amorphous SiO2 with 4.1×10¹⁴ OH/cm², full inhibitor layer of CF3COOH (bound by CF3COOH + OH* → C2O2F3* + H2O), 1.45 nm² cell, 3.4 molecules per nm²
functional: r2SCAN+rVV10
remark: this method missed its lab check on layers' densities and losses; one patch of a glass that a learned potential made; the slab has a lower form
mean reaction energy per molecule: 0.11 eV
reaction energy of putting back the most weakly held molecule: 0.25 eV

clean TiN (100) facet, full inhibitor layer of hexamethyldisilazane (bound by SiMe3(NHSiMe3) → Si2C6H18N* + ½ H2), 1.78 nm² cell, 1.7 molecules per nm²
functional: optB88-vdW//r2SCAN+rVV10
remark: r2SCAN+rVV10 missed its lab check on layers' densities and losses; its electronic state is in doubt
mean reaction energy per molecule: -1.16 eV
reaction energy of putting back the most weakly held molecule: -1.39 eV

pristine Cu(111), full inhibitor layer of phenylphosphonic acid (bound by PhPO3H2 → PC6H6O3* + ½ H2), 1.48 nm² cell, 4.7 molecules per nm²
functional: optB88-vdW//r2SCAN+rVV10
remark: r2SCAN+rVV10 missed its lab check on layers' densities and losses
mean reaction energy per molecule: -1.66 eV
reaction energy of putting back the most weakly held molecule: -1.50 eV

pristine Mo(110), full inhibitor layer of 1,3-dimethylimidazol-2-ylidene (bound by IMe → C5H7N2* + ½ H2), 1.54 nm² cell, 2.6 molecules per nm²
functional: r2SCAN+rVV10
remark: this method missed its lab check on layers' densities and losses
mean reaction energy per molecule: -2.80 eV
reaction energy of putting back the most weakly held molecule: -2.03 eV

aminated m-HfO2(001) with 3.8 bridging NH2/nm² and 3.8 bridging OH/nm², full inhibitor layer of aniline (bound by aniline + NH2* → C6H6N* + NH3), 1.06 nm² cell, 3.8 molecules per nm²
functional: r2SCAN+rVV10
remark: this method missed its lab check on layers' densities and losses; the slab has a lower form
mean reaction energy per molecule: -0.12 eV
reaction energy of putting back the most weakly held molecule: -0.22 eV

amorphous Al2O3 with 7.2×10¹⁴ OH/cm², full inhibitor layer of pentanenitrile (bound by BuCN + H* → C5H10N*), 1.11 nm² cell, 4.5 molecules per nm²
functional: HSE06-D3(BJ)//r2SCAN+rVV10
remark: r2SCAN+rVV10 missed its lab check on layers' densities and losses; one patch of a glass that a learned potential made; sensitive to the site; the slab has a lower form; this layer may not form
mean reaction energy per molecule: -1.21 eV
reaction energy of putting back the most weakly held molecule: -0.80 eV

bare W(110), full inhibitor layer of 1-hexyne (bound by BuCCH → C6H9* + ½ H2), 1.48 nm² cell, 5.4 molecules per nm²
functional: r2SCAN+rVV10
remark: this method missed its lab check on layers' densities and losses; the full layer's count is a toss-up
mean reaction energy per molecule: -3.91 eV
reaction energy of putting back the most weakly held molecule: -2.77 eV

a-Si3N4 slab terminated by NH2 (4.3 nm⁻²) and NH (4.3 nm⁻²), full inhibitor layer of benzenethiol (bound by PhSH + NH2* → C6H5S* + NH3), 1.16 nm² cell, 3.4 molecules per nm²
functional: r2SCAN+rVV10
remark: this method missed its lab check on layers' densities and losses; one patch of a glass that a learned potential made; the slab has a lower form; this layer may not form
mean reaction energy per molecule: -0.23 eV
reaction energy of putting back the most weakly held molecule: -0.01 eV